Simulation summary

amorphous SiO2 film surface with an areal OH density of 4.1/nm², reaction O-H* + TiCl4 → O-TiCl3* + HCl at a full inhibitor layer of acetic acid (bound by AcOH + OH* → C2H3O2* + H2O; 3.4 per nm²), 1.45 nm² cell, gas at 10 Pa
functional: transition-state theory on r2SCAN+rVV10
remark: not checked against measurements; one patch of a glass that a learned potential made; the slab has a lower form; with estimated vibrations
base-10 logarithm of the per-site net rate in s⁻¹ at 150 °C, assuming no competing reactions: -6.7
base-10 logarithm of the per-site net rate in s⁻¹ at 250 °C, assuming no competing reactions: -5.6
base-10 logarithm of the per-site net rate in s⁻¹ at 350 °C, assuming no competing reactions: -4.8